First-principles data

Br5In2Tl3 (space group C2/m)
functional: r²SCAN+rVV10
energy separation ΔE to the next valence band: 0.89 eV

BiCa3P (space group C2/m)
functional: r²SCAN+rVV10
energy separation ΔE to the next valence band: 0.43 eV

Na2ReH9 (space group Pnma)
functional: DFT-r2SCAN
energy separation ΔE to the next valence band: 0.00 eV

SrHgCl6 (space group P-1)
functional: r²SCAN+rVV10
energy separation ΔE to the next valence band: 0.22 eV

As2BaInTl (space group C2/m)
functional: r²SCAN+rVV10
energy separation ΔE to the next valence band: 0.60 eV

Na4Sb2Sr (space group R-3m)
functional: r²SCAN+rVV10
energy separation ΔE to the next valence band: 0.05 eV

Cd2Cl8Cs3Rb (space group P-3m1)
functional: r²SCAN+rVV10
energy separation ΔE to the next valence band: 0.00 eV

C9H9N3O5 (space group P-1)
functional: r²SCAN+rVV10
energy separation ΔE to the next valence band: 0.01 eV

O4Rb4Th (space group C2/m)
functional: DFT-r2SCAN
energy separation ΔE to the next valence band: 0.27 eV

Al2Ba5Se8 (space group Cmce)
functional: r²SCAN+rVV10
energy separation ΔE to the next valence band: 0.00 eV

AsCsO6Te (space group P312)
functional: DFT-r2SCAN
energy separation ΔE to the next valence band: 0.02 eV

C16H16N4O3 (space group P-1)
functional: r²SCAN+rVV10
energy separation ΔE to the next valence band: 0.12 eV

Cs2NiU3O12 (space group R-3m)
functional: r²SCAN+U
energy separation ΔE to the next valence band: 0.18 eV

H7Na3Si (space group C2/m)
functional: DFT-r2SCAN
energy separation ΔE to the next valence band: 0.77 eV

rhombohedral cesium germanium chloride (space group R3m)
functional: r²SCAN+rVV10
energy separation ΔE to the next valence band: 2.58 eV

InO9Ta3 (space group P2_1/m)
functional: DFT-r2SCAN
energy separation ΔE to the next valence band: 0.00 eV

Er2GeCl2 (space group P-3m1)
functional: r²SCAN+rVV10
energy separation ΔE to the next valence band: 0.00 eV

K3O6RbTe2 (space group P321)
functional: DFT-r2SCAN
energy separation ΔE to the next valence band: 0.15 eV

Ba3Bi2Te2S4 (space group R-3m)
functional: r²SCAN+rVV10
energy separation ΔE to the next valence band: 0.65 eV

TaFeOsAl (space group F-43m)
functional: DFT-r2SCAN
energy separation ΔE to the next valence band: 0.00 eV

C8H8N2O (space group P-1)
functional: r²SCAN+rVV10
energy separation ΔE to the next valence band: 0.15 eV

silver hexachloroplatinate (space group R-3)
functional: r²SCAN+rVV10
energy separation ΔE to the next valence band: 0.00 eV

C10H24N2O2 (space group P21)
functional: r²SCAN+rVV10
energy separation ΔE to the next valence band: 0.00 eV

C13SbN2H11Br2 (space group Cm)
functional: r²SCAN+rVV10
energy separation ΔE to the next valence band: 0.66 eV

Br2O5Sc2Sr3 (space group I4/mmm)
functional: r²SCAN+rVV10
energy separation ΔE to the next valence band: 0.01 eV

LaPr2Te6Tl3 (space group C2/m)
functional: r²SCAN+rVV10
energy separation ΔE to the next valence band: 0.86 eV

AuBaTe3Y (space group Pnma)
functional: r²SCAN+rVV10
energy separation ΔE to the next valence band: 0.12 eV

O6PmPr2Rb3 (space group C2/m)
functional: DFT-r2SCAN
energy separation ΔE to the next valence band: 0.00 eV

C16H13FO2S (space group P-1)
functional: r²SCAN+rVV10
energy separation ΔE to the next valence band: 0.11 eV

LiRuSiV (space group F-43m)
functional: DFT-r2SCAN
energy separation ΔE to the next valence band: 0.00 eV

AgHg2GaS4 (space group I-42m)
functional: DFT-r2SCAN
energy separation ΔE to the next valence band: 0.08 eV

C5H4O2N2 (space group P2_1/m)
functional: r²SCAN+rVV10
energy separation ΔE to the next valence band: 0.00 eV